La4Zn3Al (R-3m, no. 166) by r²SCAN -> Vzz at the Al nucleus -0.17 ×10²¹ V/m², asymmetry parameter η of the Al EFG tensor 0.00, Al quadrupolar coupling constant CQ (absolute value) 0.613 MHz, highest pure quadrupole resonance frequency of aluminum 0.184 MHz